## Al3Sc (scandium trialuminide) (Pm-3m), aluminum vacancy (VAl)
RPBE + transition-state theory with r2SCAN vibrations results
remark: the same calculation in r2SCAN missed its lab check on diffusion in compounds
log₁₀ of the defect's own diffusivity (cm²/s, not multiplied by defect concentration) at 300 °C: -9.7

## single Ru vacancy at the mixed Al/Ru-terminated Ru2Al3(110) surface (Os2Al3 type), ideal cut
RPBE + transition-state theory with r2SCAN vibrations results
remark: the same calculation in r2SCAN missed its lab check on pure metals' adatoms; this ideal face wouldn't be stable in equilibrium; uses lower magnetic states in which it wasn't relaxed
base-10 logarithm of the defect diffusion coefficient (cm²/s) parallel to [-110] at 300 °C: -16.8
log10 [δ_sD_s (cm³/s)] along [-110], 100 °C, stoichiometric compound: -39.6
log10 [δ_sD_s (cm³/s)] along [-110], 300 °C, stoichiometric compound: -29.4
log10 [δ_sD_s (cm³/s)] along [-110], 400 °C, stoichiometric compound: -26.5

## LaSi2 (lanthanum disilicide) (I4_1/amd), silicon vacancy (VSi)
r2SCAN + transition-state theory with r2SCAN vibrations results
remark: this method missed its lab check on diffusion in compounds
log10 D_defect (cm²/s) at 300 °C, in-plane (⊥ c): -7.3

## Ni adatom on Al-terminated D513 Ni2Al3(10-10), ideal cut, lowest-energy termination
r2SCAN + transition-state theory with r2SCAN vibrations results
remark: this method missed its lab check on pure metals' adatoms; a lower form of the defect may exist; uses lower magnetic states in which it wasn't relaxed
base-10 logarithm of the defect diffusion coefficient (cm²/s) parallel to [010] at 300 °C: -11.8
log10 [δ_sD_s (cm³/s)] along [010], 100 °C, stoichiometric compound: -39.9
log10 [δ_sD_s (cm³/s)] along [010], 300 °C, stoichiometric compound: -29.0
log10 [δ_sD_s (cm³/s)] along [010], 400 °C, stoichiometric compound: -26.0